Calculated properties

We ran PBE0-D3(BJ)//ωB97X-D3(BJ) on the gas-phase ion-pair formation e⁻ + PH2(OEt) → PH(OEt)⁺ + H⁻ + e⁻ (remark: not checked against measurements) and found that its thermochemical threshold energy at 0 K is 10.39 eV.
When the gas-phase ion-pair formation e⁻ + GeHFCl2 → GeHCl2⁺ + F⁻ + e⁻ is calculated with CCSD(T)//ωB97X-D3(BJ) (remark: not checked against measurements), the thermochemical threshold energy at 0 K is 10.18 eV.
When the gas-phase ion-pair formation e⁻ + YEtCl2 → YEtCl⁺ (rearranged) + Cl⁻ + e⁻ is calculated with CCSD(T)//ωB97X-D3(BJ) (remark: not checked against measurements), the thermochemical threshold energy at 0 K is 7.78 eV.
We ran ωB97M-V//ωB97X-D3(BJ) on the gas-phase ion-pair formation e⁻ + RhCp(CO)(PF3) → RhCp(PF3)⁻ + CO⁺ + e⁻ (remark: not checked against measurements) and found that its thermochemical threshold energy at 0 K is 14.67 eV.
We ran r2SCAN-D4//ωB97X-D3(BJ) on the gas-phase EI fragmentation SiHFBrI + e⁻ → [SiHFBr]⁺ + I + 2e⁻ (remark: not checked against measurements) and found that its thermochemical threshold energy at 0 K is 11.18 eV.
We ran B2GP-PLYP-D3(BJ)//ωB97X-D3(BJ) on the gas-phase dissociative ionization e⁻ + Si(CF3)4 → Si(CF3)3⁺ (rearranged) + CF3 + 2 e⁻ (remark: not checked against measurements) and found that its thermochemical threshold energy at 0 K is 9.76 eV.
We ran ωB97M-V//ωB97X-D3(BJ) on the gas-phase dissociative ionization e⁻ + MgCp → Mg⁺ + Cp + 2 e⁻ (remark: not checked against measurements) and found that its thermochemical threshold energy at 0 K is 9.41 eV.
We ran B2GP-PLYP-D3(BJ)//ωB97X-D3(BJ) on the dissociative attachment process e + CHClBr$_{2}$ → Br⁻ + CHClBr in the gas phase (remark: not checked against measurements) and found that its thermochemical threshold energy at 0 K is -0.76 eV.
We ran CCSD(T)//ωB97X-D3(BJ) on gas-phase negative ion formation via e⁻ + S(O)H$_{2}$ → S(O)H⁻ + H (remark: not checked against measurements) and found that its thermochemical threshold energy at 0 K is 1.14 eV.
When the gas-phase electron-impact dissociative ionization Cl$_{2}$O + e⁻ → Cl⁺ + ClO + 2e⁻ is calculated with CCSD(T)//ωB97X-D3(BJ) (remark: not checked against measurements), the thermochemical threshold energy at 0 K is 14.33 eV.
We ran PBE0-D3(BJ)//ωB97X-D3(BJ) on gas-phase negative ion formation via e⁻ + NO$_{3}$ → NO$_{2}$⁻ + O (parent molecule: the neutral radical of the nitrato ligand) (remark: not checked against measurements) and found that its thermochemical threshold energy at 0 K is 0.20 eV.
We ran PBE0-D3(BJ)//ωB97X-D3(BJ) on the gas-phase dissociative electron attachment e⁻ + Hf(CH2tBu)Cl3 → Hf(CH2tBu)Cl2 + Cl⁻ (remark: not checked against measurements) and found that its thermochemical threshold energy at 0 K is 1.82 eV.